formula  space group  case  theory  remark  result
initial complex formed between ZrCl$_{4}$ and PH$_{3}$ in the gas phase before protolytic cleavage to Zr(PH$_{2}$)Cl$_{3}$ and HCl  -  singlet  ωB97M-V//ωB97X-D3(BJ)  not checked against measurements  H(298 K) − ΣH(free reactants, 298 K) -37.0 kJ mol⁻¹
GaN(10$\bar{1}$0) with a single NH$_{2}$ on each outermost Ga and a single H on each outermost N  -  recoil ejection of Ga(NH2) from the surface, kick along the outward normal to the group Ga(NH2) as a whole, which has 3 Ga-N bonds to the surface and whose Ga lies 2.47 Å below the highest atom, 0.99 nm² cell at 0 K, one trajectory after a recoil of 12.65 eV  r²SCAN molecular dynamics  may be off, as the trajectory didn't conserve energy well  backward pull on the Ga(NH$_{2}$) unit 10.3 fs into the trajectory 4.72 eV/Å; backward pull on the Ga(NH$_{2}$) unit 20.8 fs into the trajectory 5.64 eV/Å; backward pull on the Ga(NH$_{2}$) unit 32.8 fs into the trajectory 5.13 eV/Å; backward pull on the Ga(NH$_{2}$) unit 47.8 fs into the trajectory 3.69 eV/Å; backward pull on the Ga(NH$_{2}$) unit 68.8 fs into the trajectory 2.98 eV/Å; backward pull on the Ga(NH$_{2}$) unit 97.3 fs into the trajectory 1.58 eV/Å
Mn diffusion along the Rh(111)/β-Si$_{3}$N$_{4}$(0001) coincidence interface  -  matched at 25:3 surface cells, rotated by 30°, Si3N4 strained by 2% and 2%  r2SCAN meta-GGA  this method missed its lab check; an idealized interface  E$_{m}$ of the substitutional Mn–Rh vacancy pair along [$\bar{1}$01] 2.07 eV; E$_{m}$ of the substitutional Mn–Rh vacancy pair along [1$\bar{2}$1] 2.07 eV; migration energy of the Mn interstitial or interstitialcy along [$\bar{1}$01] 2.61 eV; migration energy of the Mn interstitial or interstitialcy along [1$\bar{2}$1] 2.61 eV
clean Co(0001) surface  -  C atom (in C2H5; bonded to 2 H and C, and to 3 Co of the surface; one of 2 alike) of the adsorbed product of the step ZnEt* → Zn* + Et* (earlier: ZnEt2 dissociates at its bond to Et), coverage 1.19 per nm²  PBEsol ΔSCF on r²SCAN+rVV10 geometries  its lab check passed, but had no case like this; the product may have lower forms  C 1s core-level binding energy relative to E$_{F}$ (calibrated against one experimental peak) 284.23 eV
4H-SiC  P63mc  Mg on Si's site next to N on C's site, 4H polytype, charge +1, spin 1, on the hexagonal site of C and the quasi-cubic site of Si, about Cs symmetry, nucleus: Si with 4 C at 1.85 to 1.88 Å, 1.85 Å from the atom with the most spin, mean of 2 alike, the lower in isotropic coupling's size of 2 such  r²SCAN on HSE06 geometries  the isotropic part lacks core polarization  ²⁹Si Fermi contact term 11.1 MHz; anisotropic ²⁹Si hyperfine constant b (A∥ = a + 2b) -0.52 MHz
hydroxylated m-HfO$_{2}$ (($\bar{1}$11)) with surface densities of 2.3 terminal OH, 2.3 bridging OH and 2.3 H$_{2}$O per nm²  -  reaction O-H* + SiH2(NEt2)2 → O-SiH2(NEt2)* + HNEt2 (first ligand exchange), 1.31 nm² cell  ωB97M-V//r²SCAN+rVV10  not checked against measurements; other bonds change too  reaction energy with both reactants and products at infinite separation -0.42 eV; reaction energy from separated reactants to adsorbed products, before desorption -0.88 eV; desorption energy of the gas-phase product 0.46 eV
amorphous In-Zn oxide (In:Zn = 5:1)  -  O atom (bonded to 3 In and 1 Zn; 3.11 Å from the defect) at an O vacancy holding one H (charge +1; as H on metal; the missing O was bonded to 3 In; nearest metals In at 2.0 Å, In at 2.3 Å, In at 2.3 Å, Zn at 3.0 Å and In at 3.4 Å)  r2SCAN meta-GGA  not checked against measurements; a learned potential made the glass; without the cell's charged background, about 0.2 eV higher per unit of positive charge; with the core hole its sign may differ  O 1s binding energy shift without final-state effects, relative to the O average in the defect-free film 0.46 eV; initial-state ΔBE(O 1s) vs. the same atom without the defect 0.11 eV
α-cristobalite SiO2(101) with 4.9 single silanols per nm²  -  reaction Zn-O-H* + Zr(NMe2)4 → Zn-O-Zr(NMe2)3* + HNMe2 (next cycle's ligand exchange; following O-H* + ZnMe2 → O-ZnMe* + CH4 and then O-ZnMe* + H2O → O-Zn(OH)* + CH4; the grafted Zn is bonded to one O and one OH of the surface), 1.63 nm² cell  r²SCAN+rVV10  -  newly formed Zr–O bond distance in the final state 1.90 Å